DFT results

formula, symmetry, case, method, remark, result
gas-phase dissociative ionization e⁻ + Ta(NtBu)(NH2)2 → Ta(NH2)2⁺ + NtBu + 2 e⁻, -, -, PBE0-D3(BJ)//ωB97X-D3(BJ), not checked against measurements; a ground state's spin is unsure, thermodynamic threshold energy at 0 K 12.22 eV
a-HfO2 (6.7 OH/nm²), -, "tetrakis(dimethylamido)hafnium adsorbed on a full inhibitor layer of (diethylamino)trimethylsilane (bound by SiMe3(NEt2) + H* → SiC3H9* + C4H11N; 2.5 per nm²), less one molecule per cell,, A = 1.19 nm² per cell", transition-state theory on rev-vdW-DF2//r²SCAN+rVV10, not checked against measurements; one patch of a glass that a learned potential made; with estimated vibrations, "activation energy of non-dissociative desorption at 250 °C (Arrhenius) 0.79 eV; lg(k_des/s⁻¹), molecular desorption, T = 150 °C 9.7; lg(k_des/s⁻¹), molecular desorption, T = 250 °C 11.5; lg(k_des/s⁻¹), molecular desorption, T = 350 °C 12.7"
gas-phase reaction Si(CH3)2(N(CH3)2)2 + Si(NH2)4 → Si(CH3)2(NH2)(N(CH3)2) + Si(NH2)3(N(CH3)2), -, second reactant: a molecular model of an amino group; surface modeled: silicon nitride, PBE0-D3(BJ)//ωB97X-D3(BJ), not checked against measurements; one step's saddle wasn't found in DFT, enthalpy of the singlet transition state for step 1 of 2 relative to the separated reactants at 298 K 114.6 kJ/mol
H diffusion in bulk hcp Ru, -, -, PBEsol, the same calculation in r2SCAN missed its lab check, substitutional H energy relative to the most stable H site there 2.60 eV; relative stability of the H interstitial (energy above the lowest-energy H state there) 0.00 eV
rutile-phase TiO2 containing 2 Al in place of Ti and 1 vacant O site per 16 formula units, -, "most stable configuration found, (101)-oriented film, +1% in-plane biaxial strain, P1 symmetry, axes of the ideal rutile cell, monodomain at 0 K and fixed strain", r²SCAN+rVV10 with PBEsol's Born charges and ε∞, "this method missed its lab check; the rutile cell can't hold a distortion that may lower it; for one orientation of the dopants; seems to include a switch that may be irreversible; the cell is polar, so this may be a frozen ferroelectric's response; r2SCAN+rVV10 missed a lab check of how strain shifts anatase's soft mode; undoped rutile TiO2 comes out much too soft", "change in out-of-plane polarization from 0 to 1 MV/cm, for the softer sign of the field 23.17 μC/cm2; capacitive energy density at 1 MV/cm (E ⊥ film plane, softer bias direction) 5.31 J/cm³"
α-cristobalite SiO2 cut along the (101) plane and hydroxylated to 4.9 Q³ Si–OH groups per nm², -, "etch step (*O)SiF3 + CF2(g) → SiF3-CF2-*O (CF2 inserting into the Si-O back bond; once the site has reacted with 2 HF), simulation cell of 1.63 nm²", HSE06-D3(BJ)//r²SCAN+rVV10, r2SCAN+rVV10 missed its lab check on barriers, E_act (adsorbed reactants → TS) 0.86 eV; ΔE‡ measured from the separated reactants 0.53 eV; back-reaction barrier 1.36 eV
solid Hf(C8H13O3)4 (C8H13O3 has SMILES CC([O-])=CC(=O)OC(C)(C)C), -, "hypothetical molecular crystal isostructural with its zirconium counterpart, space group I41/a, 2 formula units per primitive cell", r²SCAN-D4//rev-vdW-DF2, the same calculation in rev-vdW-DF2 missed its lab check on differences between like compounds, static-lattice sublimation energy 175.1 kJ/mol; heat of sublimation at 298 K 170.8 kJ/mol; D4 London dispersion contribution to the sublimation energy (no vibrations) 117.4 kJ/mol
CH3C(CH3)OH* dissociation to CH3C(CH2)OH* + H* at the (111) surface of copper, -, -, harmonic transition-state theory on r²SCAN+rVV10//rev-vdW-DF2, the same calculation in rev-vdW-DF2 missed its lab check on barriers, base-10 logarithm of the forward reaction rate constant in s⁻¹ at 200 °C 9.3; base-10 logarithm of the forward reaction rate constant in s⁻¹ at 300 °C 10.2; base-10 logarithm of the forward reaction rate constant in s⁻¹ at 400 °C 10.8; base-10 logarithm of the per-site reverse rate constant in s⁻¹ at 300 °C and unit coverages 6.0
one He atom on free-standing monolayer h-BN with a triangular nine-atom hole (six B and three N) whose 9 rim atoms each carry one H, -, -, r²SCAN+rVV10, r2SCAN+rVV10 missed its lab check on the few such cases measured, ΔETS for permeation (vs. free gas) 0.019 eV; physisorption energy (negative if bound) -0.014 eV; energy difference between the permeation transition state and the physisorbed state 0.033 eV
perovskite compound AgNbO3, -, "relaxed to zero stress, P21/c symmetry, referred to the pseudocubic cell with a ≤ b ≤ c", PBEsol on r²SCAN+rVV10 geometries, this method missed its lab check, electronic dielectric constant along a 7.37; ε∞ (E ∥ b) 7.37; ε^∞_cc 7.02
dissociation step *SiCl3N(CH3)2 → *N(CH3)2 + *SiCl3 on the (111) facet of NiSi terminated by both Ni and Si, -, -, r²SCAN+rVV10//rev-vdW-DF2, "the same calculation in rev-vdW-DF2 missed its lab check; only an estimate, as no saddle converged; further bonds break past the saddle", "ETS − EIS, with the adsorbed reactant as initial state 1.02 eV; energy of the activated complex relative to the reactant in the gas phase 0.16 eV"
transition state of the gas-phase reaction Hf(CH3O)3Cp + cyclo[OSiH2OSiH2OSiH2] → Hf(OSiH2OSiH2OSiH2(cyclo[CHCHCHCHCH]))(CH3O)3, -, singlet path; second reactant: a molecular model of a siloxane ring of three Si; surface modeled: silica, ωB97X-D3(BJ), -, r_Si–C (forming bond) 2.20 Å; Mayer bond order (MBO) of the Si–C bond being formed 0.53
cubic nickel monoaluminide (NiAl), "Pm-3m, #221", "[1-11] step on the (110) surface, unreconstructed, monatomic step, from vicinal (3 2 -1), terrace width 5.8 Å", LDA on rescaled PBEsol geometries, such dipoles came out smaller than the few measured ones, step dipole per period along the edge (positive values lower the work function) 0.167 D
an O vacancy near the interface of Si4O5N2 on Si(001), -, "0.6 Å into the amorphous Si4O5N2 from interface 1, at a site bonded to 2 Si", r2SCAN, one site in one model; one charge is only metastable; the same calculation in HSE06 missed its lab check, "ε(+2/+1) − E_VBM, Si -0.43 eV; ε(+2/0) − E_VBM, Si -0.63 eV; ε(+1/0) − E_VBM, Si -0.83 eV; ε(0/-1) − E_VBM, Si 1.30 eV; ε(-1/-2) − E_VBM, Si 1.60 eV"
the gas-phase dissociative electron attachment e⁻ + SbH2Et → SbHEt + H⁻, -, -, ωB97M-V//ωB97X-D3(BJ), not checked against measurements, thermodynamic threshold energy at 0 K 2.04 eV
crystalline silicon (Fd-3m) with 9.2×10²⁰ cm⁻³ of indium impurities occupying 1.85% of the lattice sites, -, "periodic dopants in charge state q = 0, undoped lattice parameters from r2SCAN, w/o SOC", TASK on r²SCAN geometries, "the same calculation in HSE06 missed its lab check; the mass is rough, as the band is strongly mixed", hole optical mass 0.355 m_0; bare free-carrier plasmon energy 1.89 eV
gas-phase dissociation MgH(vinyl) → MgH + C2H3, -, -, PBE0-D3(BJ)//ωB97X-D3(BJ), not checked against measurements, "bond strength (BDE, 0 K) 2.88 eV"
Ga-doped wurtzite AlN with Ga on 66.7% of cation sites, -, "σ = 0, monodomain, single SQS configuration, Ga32Al16N48", HSE06, the same calculation in r2SCAN+rVV10 missed its lab check, "d33 3.2 pm/V; d31 -1.5 pm/V; d15 -3.0 pm/V; effective thin-film piezoelectric constant d33,f, clamped in plane, along c 2.41 pm/V"
gas-phase dissociative ionization e⁻ + B(OMe)2 → B(OMe)⁺ + OCH3 + 2 e⁻, -, -, CCSD(T)//ωB97X-D3(BJ), not checked against measurements, thermodynamic threshold energy at 0 K 12.60 eV
gas-phase protolysis Ni(tmeda)Cl2 + CH3OH → Ni(tmeda)(CH3O)Cl + HCl, -, tmeda: tetramethylethylenediamine, ωB97X-D3(BJ), -, 298 K reaction entropy at 1 bar -11.4 J/(mol K); zero-point energy difference (products minus reactants) -13.6 kJ/mol
MgO, Fm-3m, "interstitial H, charge 0, spin 1/2, about Td symmetry, nucleus: O with 1 H at 1.93 Å and 6 Mg at 2.06 to 2.19 Å, 1.93 Å from the atom with the most spin, mean of 4 alike", HSE06, this charge is never the stable one, ¹⁷O HFC principal value Aii (lowest in magnitude) -67.0 MHz; principal component of A(¹⁷O) with the second-largest magnitude -67.0 MHz; oxygen-17 hyperfine interaction tensor eigenvalue farthest from zero -124 MHz; core contribution to the ¹⁷O Fermi contact term 14.9 MHz
rhombohedral Zr3O, "R32, #155", crystal structure from r2SCAN, PBEsol + Boltzmann transport with a constant mean free path, the same calculation in r2SCAN missed its lab check; so anisotropic that a polycrystal's value can lie far from the mean, "ordinary RH (B ∥ a, B → 0, 295 K) -2.54 ×10⁻¹⁰ m³/C; low-field ordinary Hall coeff. (295 K, B ∥ c, n-type negative) 7.40 ×10⁻¹⁰ m³/C; direction-averaged ordinary low-field Hall coefficient RH at 295 K (negative for electrons) 0.775 ×10⁻¹⁰ m³/C"
a-Al2O3 (7.2 OH/nm²), -, "reaction Mo(MeCp)(CO)2(NO) → Mo(MeCp)(CO)(NO)* + CO (Mo(MeCp)(CO)2(NO) = dicarbonyl(methylcyclopentadienyl)(nitrosyl)molybdenum) at a full inhibitor layer of (dimethylamino)trimethylsilane (bound by SiMe3(NMe2) + H* → SiC3H9* + C2H7N; 2.7 per nm²), 10 Pa gas pressure, 1.11 nm² cell", transition-state theory on r²SCAN+rVV10, not checked against measurements; an unconfirmed saddle; one patch of a glass that a learned potential made; the slab has a lower form; with estimated vibrations, log10 of the pre-exponential factor for the reaction from the adsorbed state in s⁻¹ at 250 °C 11.3; log10(k/s⁻¹) from the adsorbed state at 250 °C -13.9
Si-terminated TaSi2(10-12) slab with Hf substituted at one Si site 1.9 Å below the surface, -, -, rev-vdW-DF2, this method missed its lab check on pure metals, E_f(Hf_Si) with respect to solid Hf and Si 1.71 eV; segregation energy E_seg with respect to the same type of site at a depth of 4.2 Å (negative if this site is favoured) 0.18 eV